Calculated properties

We ran ωB97M-V/C-PCM//B3LYP-D4 on the NH₃-assisted SiF₃-NHSiH₃ + H2O reaction (aqueous Si–N cleavage, silicon nitride cluster model) (3 further explicit waters, etchant at 1 mol/L, an alternative to the lowest path found, associative path) (remark: this method missed its lab check; the vibrations don't confirm a saddle; ωB97M-V's Si-N barriers are far below those from measured etch rates) and found that its maximum Gibbs energy rise from the reactants or any minimum to a later transition state at 25 °C is 31.2 kJ/mol.
We ran r2SCAN-D4//ωB97X-D3(BJ) on the gas-phase dissociative ionization e⁻ + BMe(NMe2)2 → B(NMe2)2 + CH3⁺ + 2 e⁻ (remark: not checked against measurements) and found that its minimum energy thermochemically required for the reaction at 0 K is 14.06 eV.
We ran HSE06 on interstitial Mg in γ-InSe in R3m (with the pure elements as reservoirs) (remark: a lower state may be missing; not checked against measurements) and found that its defect formation energy at mid-gap is -0.52 eV, its favoured charge state with the Fermi energy at the middle of the band gap is 2 e and its formation energy at the VBM for charge state +2 is -1.68 eV.
We ran PBEsol + Boltzmann transport with a constant mean free path on GaNi₂Y₂ in Immm (r2SCAN structure, axes a < b < c) (remark: the same calculation in r2SCAN missed its lab check; a component's sign depends on the scattering that is assumed; so anisotropic that a polycrystal's value can lie far from the mean) and found that its 295 K ordinary Hall coeff. (low field, B along a, − for electrons, + for holes) is 0.854 ×10⁻¹⁰ m³/C, its ordinary Hall effect (OHE) coefficient in a weak b-axis magnetic field at 295 K (negative for electrons) is 3.73 ×10⁻¹⁰ m³/C, its normal Hall coefficient at 295 K in a weak magnetic field parallel to c (negative for n-type conduction) is 3.57 ×10⁻¹⁰ m³/C and its direction-averaged ordinary low-field Hall coefficient R_H at 295 K (negative for electrons) is 2.72 ×10⁻¹⁰ m³/C.
We ran r²SCAN on substitutional Zn on Sc sites at the Σ5 (210)[001] STGB in L1₂ Al₃Sc (0.89 solute atoms per nm²) (remark: not checked against measurements) and found that its lowest segregation energy relative to the same kind of site in bulk Al₃Sc (negative if bound) is -0.98 eV.
When an O atom (bonded to 4 Ga at 1.84 to 2.30 Å) in amorphous Ga-Zn-O with Ga:Zn = 5:1 (defect-free, quenched sample 2) is calculated with r2SCAN with semicore states (remark: such values missed their lab check; a learned potential made the glass), the ¹⁷O quadrupolar coupling constant C_Q is 2.74 MHz.
When octafluorocyclobutane adsorbed on bare Cu2O(111) (coverage 0.81 per nm², intact) is calculated with r2SCAN+rVV10 (remark: not checked against measurements; the surface is metastable, as it has a lower form), the adsorption energy (negative if bound) is -0.51 eV.
When the etch step *WO2 + *O → WO3(g) (the W is an adatom, and takes O from the terrace) on W(110) with a terrace O coverage of 0.9 nm⁻² (1.13 nm² cell) is calculated with r2SCAN+rVV10, the atomic charge of the reacting O atom at the transition state from Bader analysis is -1.16 e.
We ran a collision-limit estimate on ωB97M-V//PBE0-D3(BJ) on the gas-phase reaction RuI4 → RuI3 + I (remark: not checked against measurements; unsure, as CCSD(T) disagrees) and found that its upper-bound log10 k(p→∞) at 200 °C, with k in s⁻¹ is 3.0, its upper-bound log10 k(p→∞) at 300 °C, with k in s⁻¹ is 5.7 and its upper-bound log10 k(p→∞) at 400 °C, with k in s⁻¹ is 7.6.
When the reaction Al(HCOO)2* + F* → Al vacancy + AlF(HCOO)2(g) at a top Al atom (originally bonded to 3 F and 3 O) on fluorinated α-Al₂O₃(0001) with 10.2 F/nm² (in a rebuilt form of the surface, 1.37 nm² cell) is calculated with rev-vdW-DF2//r2SCAN+rVV10 (remark: not checked against measurements; the starting site has a lower form; the surface has many rebuilt forms, and lower ones may exist), the desorption energy of the volatile etch product is 5.23 eV.
When a magnesium substitutional on carbon in 4H-SiC (4H polytype, quasi-cubic (k) C site, charge +2, 2 unpaired electrons, Mg relaxed off the site, no free-carrier scattering, averaged over directions) is calculated with PBEsol (partly with r2SCAN force constants) + T-matrix and Boltzmann transport (remark: the same calculation in r2SCAN missed its lab check on dopants that give free carriers; the defect's scattering is probably a little low; leaves out scattering by the defect's spin or reorientation; may not be converged in the phonon mesh; from a small supercell, whose images affect the defect strongly), the lattice thermal conductivity (LTC) with 1 × 10^17 defects/cm^3 at T = 300 K is 423 W/(m K), the phononic thermal conductivity at 300 K with 1 × 10¹⁸ defects per cubic centimeter is 404 W/(m K), the κ_L at 300 K with 1 × 10¹⁹ defects/cm³ is 309 W/(m K) and the lattice contribution to the thermal conductivity at 300 K with 1 × 10²⁰ defects per cm³ is 141 W/(m K).
When an O atom (bonded to 1 In, 1 Ga and 2 Zn at 1.86 to 2.26 Å) in InGaZnO₄ with an amorphous structure (defect-free, quenched sample 3) is calculated with r²SCAN (remark: such values missed their lab check; a learned potential made the glass), the ¹⁷O quadrupolar coupling constant C_Q is -2.71 MHz and the electric field gradient asymmetry parameter is 0.45.
We ran ωB97M-V/SMD//B3LYP-D4 with 12 explicit outer waters on aqueous [Y(OH)3(H2O)4] (capped octahedral, singlet) and found that its average net IAO charge on all outer waters combined is -0.20 e.
We ran RPBE//r2SCAN+rVV10 on the reaction 1/2 F2(g) → F(surface) on bare TiN(100) following fluorine adsorption, 11.2 × 10¹⁴ cm⁻² F added (0.71 nm² cell) (remark: not checked against measurements; the slab may be too thin) and found that its mean differential reaction energy over the range from zero to this coverage is -3.74 eV and its mean ΔE_rxn from 8.4 nm⁻² up to this coverage is -3.48 eV.
When P substituting for Al at the Σ3 (111)[11̄0] symmetric tilt grain boundary in CsCl-type NiAl (1.76 solute atoms per nm²) is calculated with PBEsol + Landauer transport (remark: the same calculation in r2SCAN missed its lab check on pure metals' clean boundaries; may not be converged), the solute-induced increase in specific grain boundary resistance is 0.089 fΩ m², the Sharvin-corrected specific resistance is 0.769 fΩ m², the electron reflection coefficient R (mean) is 45.5 % and the G/A (Landauer) is 0.5913 ×10¹⁵ S/m².
We ran ωB97M-V//r2SCAN+rVV10 on the reaction Co(en)* + 2 Cl* → Co vacancy + CoCl2(en)(g) (en = ethylenediamine) at a top Co atom (originally bonded to 5 Cl) on CoCl2(10-14) (1.49 nm² cell) (remark: not checked against measurements) and found that its desorption energy of the volatile etch product is 2.96 eV.
We ran transition-state theory on optB88-vdW//r2SCAN+rVV10 on the reaction toluidine → C7H8N* + H* (by C-H scission; toluidine = p-toluidine) on clean Ru(0001) surface (1.01 nm² cell, gas at 10 Pa) (remark: r2SCAN+rVV10 missed its lab check on sticking probabilities) and found that its Arrhenius activation energy E_a with the adsorbed state as initial state, T = 250 °C is 0.73 eV, its log10 of the surface reaction rate constant relative to the adsorbed state, k in s⁻¹, T = 250 °C is 6.1, its log10 of the backward rate constant (s⁻¹) at 250 °C is 6.3 and its decadic logarithm of the reaction probability per incident molecule at 250 °C is 0.0.
When the etch step (*N)3Si(NH2) + H2O(g) → (*N)3Si(OH) + NH3(g) (H2O replacing NH2) on Si₃N₄ (amorphous, surface NH₂: 4.3 nm⁻², surface NH: 4.3 nm⁻²) (at the Si that starts bonded to N at 1.72, N at 1.75, N at 1.77 and N at 1.77 Å, whose 1.72 Å bond breaks, 1.16 nm² cell) is calculated with transition-state theory on HSE06-D3(BJ)//r2SCAN+rVV10 (remark: r2SCAN+rVV10 missed its lab check on barriers; its edge-sharing tetrahedra may be unusually reactive; one patch of a glass that a learned potential made; one site of one small amorphous model; the surface is metastable, as it has a lower form), the base-10 logarithm of the reaction rate in s⁻¹ per unoccupied site, starting from the gaseous reactant at 1 Torr and 250 °C is -8.5, the base-10 logarithm of the reaction rate in s⁻¹ per unoccupied site, starting from the gaseous reactant at 1 Torr and 600 °C is -4.5, the log10 of the rate constant in s⁻¹ for passage from the adsorbed state through the TS at 25 °C is -16.3, the log10 of the rate constant in s⁻¹ for passage from the adsorbed state through the TS at 250 °C is -4.3 and the log10 of the rate constant in s⁻¹ for passage from the adsorbed state through the TS at 600 °C is 2.1.
We ran r²SCAN on Sn at the Cu(111)/TaN(0001) coincidence interface with N-terminated WC-type TaN (one solute atom per 0.66 nm², matched at 4:3 surface cells, rotated by 30°, TaN strained by -0.6% and -0.6%) (remark: not checked against measurements; an idealized interface, with no sites tried inside the TaN) and found that its segregation energy at the preferred site with respect to the substitutional position in bulk Cu (negative = exothermic) is 0.07 eV.
We ran HSE06 on r2SCAN+rVV10 geometries on MoSe₂ (4 layers, AbA/BaB/AcA/CaC polytype) (sites lettered from the bottom, anions in capitals) (remark: not checked against measurements) and found that its V_2 − V_1 (mean electrostatic potential at each layer's atoms, layers numbered from the bottom) is 7.3 mV, its V_3 − V_2 (mean electrostatic potential at each layer's atoms, layers numbered from the bottom) is -46.4 mV and its V_4 − V_3 (mean electrostatic potential at each layer's atoms, layers numbered from the bottom) is -8.7 mV.
We ran r2SCAN+rVV10 on a surface Al atom (bonded to 6 Al, and to C of the adsorbate; 0.6 Å above the adsorbate-free surface's top heavy atom) beside reacted ZnEt2 (split into C2H5Zn (on Al) and C2H5 (on Al)) on clean Al(111) surface (coverage 0.91 per nm²) (remark: other products may be lower) and found that its shortest Al–Al bond length is 2.88 Å, its maximum Al–Al bond length is 2.90 Å and its length of the Al-C bond to the adsorbed species is 2.02 Å.
When the sublimation 1/2 Ga2(C7H10NO)2(Me)4(s) → GaC9H16NO(g) (C7H10NO has SMILES [O-]N=C1CC2CCC1C2) (molecular crystal, space group C2/c, 2 formula units per primitive cell) is calculated with r2SCAN-D4//rev-vdW-DF2 (remark: the same calculation in rev-vdW-DF2 missed its lab check on differences between like compounds), the sublimation energy excluding zero-point and thermal contributions is 169.1 kJ/mol and the estimated sublimation enthalpy ΔH_sub at 298 K (static ΔE_sub − 2RT) is 164.1 kJ/mol.
We ran rev-vdW-DF2 on the reaction Hf(HN(CH3)2)N* → HfN* + HN(CH3)2* on Hf/N-terminated HfN(100) (remark: this method missed its lab check; the program warned about an electronic state) and found that its energy barrier for the surface reaction from the adsorbed initial state is 0.73 eV.
When Mg/W co-substituted wurtzite AlN with cation-site fractions of 25% Mg and 8.33% W (stress-free, one quasi-random Al32Mg12W4N48 cell) is calculated with HSE06, the static relative permittivity ε_r normal to c at constant strain is 9.26 and the ε_33^S (static) is 11.38.